Computed values

Yb3H8 (space group P-31m); r²SCAN; minimum ytterbium–hydrogen bond distance d_min: 2.05 Å; shortest H–H distance: 2.18 Å
La6FeRh2 (space group P21/c); r²SCAN; unscreened plasma frequency: 1.91 eV; r.m.s. Fermi speed: 2.27 ×10⁵ m/s; interconnect figure of merit ρλ: 32.6 ×10⁻¹⁶ Ω m²; smallest intraband plasma frequency: 1.74 eV; maximum plasma frequency: 2.13 eV; product of resistivity and electron mean free path along the most favourable axis: 27.4 ×10⁻¹⁶ Ω m²
LaMg2InGa (space group I4mm); r²SCAN; CIE L*: 80; CIE a*: -1; colour coordinate b*: 1; chroma in the CIE L*a*b* colour space: 1
Ca12Pd6Sn (space group Im-3); r²SCAN; density of electronic states at εF: 0.37 per eV per atom